Compound	Space group	Case	Method	Remark	Result
SnSc3B	Pm-3m, #221	relaxed using the r2SCAN functional	r2SCAN + SOC + Boltzmann transport with a constant relaxation time	the same calculation in r2SCAN missed its lab check on Hall coefficients for a constant mean free path; the mean Hall coefficient's sign depends on the scattering that is assumed	weak-field ordinary Hall coefficient at 295 K -20.7 ×10⁻¹⁰ m³/C
LuRu2Si2	I4/mmm	r2SCAN structure	LAK + Boltzmann transport with a constant mean free path	the same calculation in r2SCAN missed its lab check	ordinary R_H at 295 K (H ∥ a, low-field limit, negative if electron-like) 1.78 ×10⁻¹⁰ m³/C; low-field ordinary Hall coeff. (295 K, B ∥ c, n-type negative) 1.12 ×10⁻¹⁰ m³/C; ordinary Hall effect (OHE) coefficient averaged over orientations at 295 K (weak field, negative for electrons) 1.56 ×10⁻¹⁰ m³/C